tetragonal Ir1 O1 P1 Y1 (space group No. 129) by SevenNet-l3i5 (machine-learned potential) => Hill shear modulus 48.85 GPa, Young's modulus E in the Hill approximation 127.9 GPa, C11 215.9 GPa, C12 105.4 GPa, C13 76.28 GPa, C33 119.0 GPa